DFT results

bulk HfF4 [C2/c], etch reaction HfF4(s) + 2 Hacac(g) → HfF2(acac)2(g) + 2 HF(g) by ωB97M-V//r2SCAN+rVV10 (remark: only r2SCAN+rVV10 has a lab check's verdict) => overall reaction energy, normalised to the number of atoms removed 2.01 eV
bulk SnF$_4$ crystal [I4/mmm], etch reaction SnF4(s) + HCOOH(g) → SnF3(HCOO)(g) + HF(g) by RPBE//r2SCAN+rVV10 (remark: only r2SCAN+rVV10 has a lab check's verdict) => overall reaction energy, normalised to the number of atoms removed 0.27 eV